First-principles data

gas-phase reaction SiMe(OMe)3 + HF → SiMeF(OMe)2 + MeOH / transition-state theory on CCSD(T)//PBE0-D3(BJ) (remark: not checked against measurements; the barrier from the reactants' complex may be much higher) / log10 of the rate per molecule in s⁻¹ under 100 Pa of the co-reactant (200 °C): -5.0 / log10 of the rate per molecule in s⁻¹ under 100 Pa of the co-reactant (300 °C): -3.7 / log10 of the rate per molecule in s⁻¹ under 100 Pa of the co-reactant (400 °C): -2.9
gas-phase reaction Ga(NMe2)3 + H2O → Ga(NMe2)2(OH) + HNMe2 / transition-state theory on ωB97M(2)//PBE0-D3(BJ) (remark: not checked against measurements; the reactants first form a complex; the barrier from the reactants' complex may be much higher) / log10 of the rate per molecule in s⁻¹ under 100 Pa of the co-reactant (200 °C): 4.1 / log10 of the rate per molecule in s⁻¹ under 100 Pa of the co-reactant (300 °C): 3.9 / log10 of the rate per molecule in s⁻¹ under 100 Pa of the co-reactant (400 °C): 3.7
gas-phase reaction In(NEt2)3 + H2O → In(NEt2)2(OH) + HNEt2 / transition-state theory on r2SCAN-D4//PBE0-D3(BJ) (remark: not checked against measurements; the saddle lies below the separated products; the reactants first form a complex; the barrier from the reactants' complex may be much higher; at the collision or kT/h limit) / log10 of the rate per molecule in s⁻¹ under 100 Pa of the co-reactant (200 °C): 7.0 / log10 of the rate per molecule in s⁻¹ under 100 Pa of the co-reactant (300 °C): 6.9
the gas-phase reaction SiMe(OMe)3 + NH3 → SiMe(NH2)(OMe)2 + MeOH / transition-state theory on PBE0-D3(BJ) (remark: not checked against measurements; the barrier from the reactants' complex may be much higher) / log10 of the rate per molecule in s⁻¹ under 100 Pa of the co-reactant (200 °C): -11.2 / log10 of the rate per molecule in s⁻¹ under 100 Pa of the co-reactant (300 °C): -8.9 / log10 of the rate per molecule in s⁻¹ under 100 Pa of the co-reactant (400 °C): -7.2
the gas-phase reaction Mn(iPr-amd)2 + NH3 → Mn(NH2)(iPr-amd) + HiPr-amd, iPr-amd: N,N'-diisopropylacetamidinato / transition-state theory on r2SCAN-D4//PBE0-D3(BJ) (remark: not checked against measurements; the saddle lies below the separated products; the reactants first form a complex; the barrier from the reactants' complex may be much higher) / log10 of the rate per molecule in s⁻¹ under 100 Pa of the co-reactant (200 °C): -0.2 / log10 of the rate per molecule in s⁻¹ under 100 Pa of the co-reactant (300 °C): 1.6 / log10 of the rate per molecule in s⁻¹ under 100 Pa of the co-reactant (400 °C): 2.9
gas-phase reaction Co(acac)2 + HF → CoF(acac) + Hacac, acac: acetylacetonato / transition-state theory on r2SCAN-D4//PBE0-D3(BJ) (remark: not checked against measurements; the saddle lies below the separated products; the barrier from the reactants' complex may be much higher) / log10 of the rate per molecule in s⁻¹ under 100 Pa of the co-reactant (200 °C): 2.0 / log10 of the rate per molecule in s⁻¹ under 100 Pa of the co-reactant (300 °C): 3.2 / log10 of the rate per molecule in s⁻¹ under 100 Pa of the co-reactant (400 °C): 3.2
gas-phase reaction SiMe3(NC4H8) + NH3 → SiMe2(NH2)(NC4H8) + CH4, NC4H8: pyrrolidino / transition-state theory on ωB97M(2)//PBE0-D3(BJ) (remark: not checked against measurements; the barrier from the reactants' complex may be much higher) / log10 of the rate per molecule in s⁻¹ under 100 Pa of the co-reactant (200 °C): -21.7 / log10 of the rate per molecule in s⁻¹ under 100 Pa of the co-reactant (300 °C): -17.6 / log10 of the rate per molecule in s⁻¹ under 100 Pa of the co-reactant (400 °C): -14.6
the gas-phase reaction W(OiPr)6 + NH3 → W(NH2)(OiPr)5 + iPrOH / transition-state theory on PBE0-D3(BJ) (remark: not checked against measurements; the barrier from the reactants' complex may be much higher) / log10 of the rate per molecule in s⁻¹ under 100 Pa of the co-reactant (200 °C): -11.2 / log10 of the rate per molecule in s⁻¹ under 100 Pa of the co-reactant (300 °C): -8.8 / log10 of the rate per molecule in s⁻¹ under 100 Pa of the co-reactant (400 °C): -7.2
the gas-phase reaction Ta(NtBu)(NEt2)3 + H2 → Ta(NtBu)H(NEt2)2 + HNEt2 / transition-state theory on r2SCAN-D4//PBE0-D3(BJ) (remark: not checked against measurements) / log10 of the rate per molecule in s⁻¹ under 100 Pa of the co-reactant (200 °C): -7.8 / log10 of the rate per molecule in s⁻¹ under 100 Pa of the co-reactant (300 °C): -5.8 / log10 of the rate per molecule in s⁻¹ under 100 Pa of the co-reactant (400 °C): -4.5
gas-phase reaction Te(tBu)2 + HF → Te(tBu)F + isobutane / transition-state theory on ωB97M(2)//PBE0-D3(BJ) (remark: not checked against measurements; the barrier from the reactants' complex may be much higher) / log10 of the rate per molecule in s⁻¹ under 100 Pa of the co-reactant (200 °C): -19.7 / log10 of the rate per molecule in s⁻¹ under 100 Pa of the co-reactant (300 °C): -15.7 / log10 of the rate per molecule in s⁻¹ under 100 Pa of the co-reactant (400 °C): -12.9
the gas-phase reaction ZrCp2Cl2 + NH3 → ZrCpCl2(NH2) + CpH / transition-state theory on PBE0-D3(BJ) (remark: not checked against measurements; the barrier from the reactants' complex may be much higher) / log10 of the rate per molecule in s⁻¹ under 100 Pa of the co-reactant (200 °C): -12.0 / log10 of the rate per molecule in s⁻¹ under 100 Pa of the co-reactant (300 °C): -9.4 / log10 of the rate per molecule in s⁻¹ under 100 Pa of the co-reactant (400 °C): -7.6
the gas-phase reaction Ge(hmds)2 + H2O → Ge(hmds)(OH) + SiMe3(NHSiMe3), hmds: bis(trimethylsilyl)amido / transition-state theory on r2SCAN-D4//PBE0-D3(BJ) (remark: not checked against measurements; the barrier from the reactants' complex may be much higher) / log10 of the rate per molecule in s⁻¹ under 100 Pa of the co-reactant (200 °C): 1.6 / log10 of the rate per molecule in s⁻¹ under 100 Pa of the co-reactant (300 °C): 1.6 / log10 of the rate per molecule in s⁻¹ under 100 Pa of the co-reactant (400 °C): 1.7
the gas-phase reaction Si(OMe)4 + HF → SiF(OMe)3 + MeOH / transition-state theory on CCSD(T)//PBE0-D3(BJ) (remark: not checked against measurements; the barrier from the reactants' complex may be much higher) / log10 of the rate per molecule in s⁻¹ under 100 Pa of the co-reactant (200 °C): -4.5 / log10 of the rate per molecule in s⁻¹ under 100 Pa of the co-reactant (300 °C): -3.2 / log10 of the rate per molecule in s⁻¹ under 100 Pa of the co-reactant (400 °C): -2.3
gas-phase reaction Zr(OMe)4 + HF → ZrF(OMe)3 + MeOH / transition-state theory on PBE0-D3(BJ) (remark: not checked against measurements; the reactants first form a complex; the barrier from the reactants' complex may be much higher; at the collision or kT/h limit) / log10 of the rate per molecule in s⁻¹ under 100 Pa of the co-reactant (300 °C): 6.9
the gas-phase reaction ZrEt4 + H2O → ZrEt3(OH) + C2H6 / transition-state theory on ωB97M-V//PBE0-D3(BJ) (remark: not checked against measurements; the reactants first form a complex; the barrier from the reactants' complex may be much higher) / log10 of the rate per molecule in s⁻¹ under 100 Pa of the co-reactant (200 °C): 3.5 / log10 of the rate per molecule in s⁻¹ under 100 Pa of the co-reactant (300 °C): 3.2 / log10 of the rate per molecule in s⁻¹ under 100 Pa of the co-reactant (400 °C): 3.0
gas-phase reaction Mg(Me-amd)2 + H2O → Mg(OH)(Me-amd) + HMe-amd, Me-amd: N,N'-dimethylacetamidinato / transition-state theory on PBE0-D3(BJ) (remark: not checked against measurements; the saddle lies below the separated products; the reactants first form a complex; the barrier from the reactants' complex may be much higher) / log10 of the rate per molecule in s⁻¹ under 100 Pa of the co-reactant (200 °C): 3.5 / log10 of the rate per molecule in s⁻¹ under 100 Pa of the co-reactant (300 °C): 4.5 / log10 of the rate per molecule in s⁻¹ under 100 Pa of the co-reactant (400 °C): 5.3
gas-phase reaction SiMe3(OMe) + NH3 → SiMe2(NH2)(OMe) + CH4 / transition-state theory on ωB97M(2)//PBE0-D3(BJ) (remark: not checked against measurements; the barrier from the reactants' complex may be much higher) / log10 of the rate per molecule in s⁻¹ under 100 Pa of the co-reactant (200 °C): -20.5 / log10 of the rate per molecule in s⁻¹ under 100 Pa of the co-reactant (300 °C): -16.5 / log10 of the rate per molecule in s⁻¹ under 100 Pa of the co-reactant (400 °C): -13.7
the gas-phase reaction SiH2Cl2 + H2O → SiHCl2(OH) + H2 / transition-state theory on CCSD(T)//PBE0-D3(BJ) (remark: not checked against measurements; the barrier from the reactants' complex may be much higher) / log10 of the rate per molecule in s⁻¹ under 100 Pa of the co-reactant (200 °C): -13.4 / log10 of the rate per molecule in s⁻¹ under 100 Pa of the co-reactant (300 °C): -10.6 / log10 of the rate per molecule in s⁻¹ under 100 Pa of the co-reactant (400 °C): -8.6
gas-phase reaction SiMe2(NMe2)2 + H2O → SiMe(NMe2)2(OH) + CH4 / transition-state theory on CCSD(T)//PBE0-D3(BJ) (remark: not checked against measurements; the barrier from the reactants' complex may be much higher) / log10 of the rate per molecule in s⁻¹ under 100 Pa of the co-reactant (200 °C): -20.3 / log10 of the rate per molecule in s⁻¹ under 100 Pa of the co-reactant (300 °C): -16.4 / log10 of the rate per molecule in s⁻¹ under 100 Pa of the co-reactant (400 °C): -13.7
the gas-phase reaction TiCp2Me2 + NH3 → TiCpMe2(NH2) + CpH / transition-state theory on ωB97M-V//PBE0-D3(BJ) (remark: not checked against measurements; the barrier from the reactants' complex may be much higher) / log10 of the rate per molecule in s⁻¹ under 100 Pa of the co-reactant (200 °C): -13.0 / log10 of the rate per molecule in s⁻¹ under 100 Pa of the co-reactant (300 °C): -10.2 / log10 of the rate per molecule in s⁻¹ under 100 Pa of the co-reactant (400 °C): -8.2
gas-phase reaction Zr(OEt)4 + H2O → Zr(OH)(OEt)3 + EtOH / transition-state theory on ωB97M(2)//PBE0-D3(BJ) (remark: not checked against measurements; the saddle lies below the separated products; the reactants first form a complex; the barrier from the reactants' complex may be much higher) / log10 of the rate per molecule in s⁻¹ under 100 Pa of the co-reactant (200 °C): 2.4 / log10 of the rate per molecule in s⁻¹ under 100 Pa of the co-reactant (300 °C): 2.3 / log10 of the rate per molecule in s⁻¹ under 100 Pa of the co-reactant (400 °C): 2.2
gas-phase reaction VEt4 + NH3 → VEt3(NH2) + C2H6 / transition-state theory on r2SCAN-D4//PBE0-D3(BJ) (remark: not checked against measurements; the barrier from the reactants' complex may be much higher) / log10 of the rate per molecule in s⁻¹ under 100 Pa of the co-reactant (200 °C): -5.0 / log10 of the rate per molecule in s⁻¹ under 100 Pa of the co-reactant (300 °C): -3.8 / log10 of the rate per molecule in s⁻¹ under 100 Pa of the co-reactant (400 °C): -2.9
gas-phase reaction Ir(EtCp)(CO)2 + H2 → IrH(CO)2 + EtCpH / transition-state theory on r2SCAN-D4//PBE0-D3(BJ) (remark: not checked against measurements; the saddle lies below the separated products; oxidative addition wasn't searched) / log10 of the rate per molecule in s⁻¹ under 100 Pa of the co-reactant (200 °C): -11.8 / log10 of the rate per molecule in s⁻¹ under 100 Pa of the co-reactant (300 °C): -8.9 / log10 of the rate per molecule in s⁻¹ under 100 Pa of the co-reactant (400 °C): -7.0
gas-phase reaction WF5 + NH3 → WF4(NH2) + HF / transition-state theory on ωB97M-V (remark: not checked against measurements; the reactants first form a complex; the barrier from the reactants' complex may be much higher) / log10 of the rate per molecule in s⁻¹ under 100 Pa of the co-reactant (200 °C): 2.8 / log10 of the rate per molecule in s⁻¹ under 100 Pa of the co-reactant (300 °C): 2.7 / log10 of the rate per molecule in s⁻¹ under 100 Pa of the co-reactant (400 °C): 2.6